Simulation summary

[rVV10] HfS2 (space group R-3m), sheet, 2 layers: ionization energy = 6.5 eV
[LDA] SrCaMgAsSb(100) surface (space group Cmc2₁), 9.0 Å film: ionization energy = 3.9 eV
[HISS+SOC] ScAlO3, (010) film, about 8 Å thick (on the ordered crystal's own axes), with In for the outermost Sc: ionization energy = 7.1 eV
[mBEEF] PbClI(100) surface (space group P4/nmm), 9.5 Å film: ionization energy = 7.0 eV